crystal & symmetry & functional & result \\
\hline
Y4GeSe3 & Cmmm & r²SCAN & plasma frequency 4.35 eV; rms Fermi velocity 7.24 ×10⁵ m/s; resistivity times mean free path 19.5 ×10⁻¹⁶ Ω m²; lowest plasma frequency 4.26 eV; highest plasma frequency 4.40 eV; resistivity times mean free path along best axis 19.4 ×10⁻¹⁶ Ω m² \\
SrCa2Ni9 & R-3m & r²SCAN & plasma frequency 2.96 eV; rms Fermi velocity 2.67 ×10⁵ m/s; resistivity times mean free path 17.1 ×10⁻¹⁶ Ω m²; lowest plasma frequency 2.65 eV; highest plasma frequency 3.10 eV; resistivity times mean free path along best axis 15.9 ×10⁻¹⁶ Ω m² \\
WFe4Zn & F-43m, no. 216 & r²SCAN & plasma frequency 3.01 eV; rms Fermi velocity 2.86 ×10⁵ m/s; resistivity times mean free path 17.2 ×10⁻¹⁶ Ω m²; spin polarisation of current 2 % \\
CaIr2Zn9 & I41/amd & r²SCAN & plasma frequency 3.59 eV; rms Fermi velocity 4.76 ×10⁵ m/s; resistivity times mean free path 19.9 ×10⁻¹⁶ Ω m²; lowest plasma frequency 3.49 eV; highest plasma frequency 3.80 eV; resistivity times mean free path along best axis 18.3 ×10⁻¹⁶ Ω m² \\
Hf3Fe2Co & P4/mmm, no. 123 & r²SCAN & plasma frequency 3.49 eV; rms Fermi velocity 4.14 ×10⁵ m/s; resistivity times mean free path 17.9 ×10⁻¹⁶ Ω m²; lowest plasma frequency 3.45 eV; highest plasma frequency 3.57 eV; resistivity times mean free path along best axis 17.4 ×10⁻¹⁶ Ω m² \\
Ru2HfGa & Fm-3m, no. 225 & r²SCAN & plasma frequency 4.59 eV; rms Fermi velocity 3.71 ×10⁵ m/s; resistivity times mean free path 9.13 ×10⁻¹⁶ Ω m² \\
Ni6GaSn & P-6m2, no. 187 & r²SCAN & plasma frequency 2.98 eV; rms Fermi velocity 2.64 ×10⁵ m/s; resistivity times mean free path 16.9 ×10⁻¹⁶ Ω m²; lowest plasma frequency 2.44 eV; highest plasma frequency 3.83 eV; resistivity times mean free path along best axis 9.77 ×10⁻¹⁶ Ω m² \\
SrIrAl2 & R-3m, no. 166 & r²SCAN & plasma frequency 4.63 eV; rms Fermi velocity 7.65 ×10⁵ m/s; resistivity times mean free path 19.5 ×10⁻¹⁶ Ω m²; lowest plasma frequency 1.06 eV; highest plasma frequency 5.63 eV; resistivity times mean free path along best axis 13.5 ×10⁻¹⁶ Ω m² \\
Ti4V2In3C3 & C2/c & r²SCAN & plasma frequency 2.20 eV; rms Fermi velocity 2.42 ×10⁵ m/s; resistivity times mean free path 27.0 ×10⁻¹⁶ Ω m²; lowest plasma frequency 1.64 eV; highest plasma frequency 2.47 eV; resistivity times mean free path along best axis 22.0 ×10⁻¹⁶ Ω m² \\
Ti3Ir4In & P4/mmm, no. 123 & r²SCAN & plasma frequency 4.17 eV; rms Fermi velocity 4.69 ×10⁵ m/s; resistivity times mean free path 14.0 ×10⁻¹⁶ Ω m²; lowest plasma frequency 2.85 eV; highest plasma frequency 6.00 eV; resistivity times mean free path along best axis 7.47 ×10⁻¹⁶ Ω m² \\
Pd2AgAu & I4/mmm, no. 139 & r²SCAN & plasma frequency 5.71 eV; rms Fermi velocity 6.78 ×10⁵ m/s; resistivity times mean free path 11.4 ×10⁻¹⁶ Ω m²; lowest plasma frequency 5.59 eV; highest plasma frequency 5.95 eV; resistivity times mean free path along best axis 11.0 ×10⁻¹⁶ Ω m² \\
Y3In2Al & Cmmm, no. 65 & r²SCAN & plasma frequency 3.62 eV; rms Fermi velocity 5.54 ×10⁵ m/s; resistivity times mean free path 23.1 ×10⁻¹⁶ Ω m²; lowest plasma frequency 3.40 eV; highest plasma frequency 3.73 eV; resistivity times mean free path along best axis 21.1 ×10⁻¹⁶ Ω m² \\